Simulation summary

[TASK] oxygen-vacancy–sulfur complex near the interface of an amorphous HfO2 film on amorphous InGaZnO4, at a depth of 0.0 Å in amorphous HfO2 from interface 1 (remark: one site in one model; the glass itself may hold the carrier; the defect moves or rebonds away from this site; includes a wider rearrangement of the stack; the same calculation in HSE06 missed its lab check): thermodynamic transition level ε(+6/+4) relative to the valence band maximum of amorphous InGaZnO4 = 1.60 eV